DFT results

HSE06 run on BiSrBaCl in Cm finished: computed band-gap energy = 1.40 eV
HSE06 run on Rb5H3Cl2 in C2/m, (100) surface, 12.5 Å film finished: computed band-gap energy = 3.11 eV
PBEsol run on Zn3Se2Te in C222, neutral hydrogen interstitial, supercell size: 24 atoms finished: computed largest gap near EF = 0.960 eV, computed energy separation between the highest filled and lowest empty states = 0.000 eV
PBEsol run on GaPdPr in Pnma finished: DOS within ~0.4 eV of EF = 2.303 states/eV per atom, spin polarization around the Fermi energy = 76.51 %, largest atomic spin magnetic moment = 2.019 μB
MS1 run on RbHS(100) surface in Cmcm, film 9.8 angstroms in thickness finished: electron affinity = 0.94 eV
PBEsol+DMFT run on CoFe3 in P4/nmm finished: largest local d moment surviving at long times in the paramagnet = 2.162 μB, maximum instantaneous local moment of a d shell = 2.538 μB
r²SCAN+D3(BJ) run on Sn2VS4Se2 in C2/m finished: DOS within ~0.2 eV of EF = 0.191 states/eV per atom, spin polarization around the Fermi energy = 66.67 %, largest atomic spin magnetic moment = 1.193 μB
PET-OMat-S (machine-learned potential) run on chalcopyrite CuBSe2 in I-42d, gallium-for-boron substitution, sublattice concentration 1/8 finished: ΔE_sub = -1.03 eV
PET-OMat-S (machine-learned potential) run on Sn2BaTe3 in C2/c (remark: without LO-TO splitting) finished: highest Γ-point phonon frequency = 124 1/cm
PBEsol run on InZr3C in C2/m (remark: without LO-TO splitting) finished: highest Γ-point phonon frequency = 608 1/cm
HSE06 run on Rh2Ti, (010)-oriented film, ca. 12 Å thick, outermost titanium exchanged for manganese finished: electron work function = 4.81 eV
PBEsol run on ScHfZrZn3 in I4/mmm finished: enthalpy of formation = -0.29 eV per atom
PBEsol run on MgCd3S2Se2 in R3m, (11-20) surface, 4.2 Å film finished: electron affinity = 3.73 eV
r²SCAN+rVV10 run on Sc2CoP in Amm2 finished: computed band-gap energy = 0.00 eV
vdW-DF-cx run on Sn2Se3 in R-3c, (0001) surface, 9.7 Å film finished: electron work function = 4.57 eV
r²SCAN+D3(BJ) run on MoTaTe4 in Pmn2_1, 2D sheet, N = 2 layers (remark: doubtful) finished: electron work function = 5.04 eV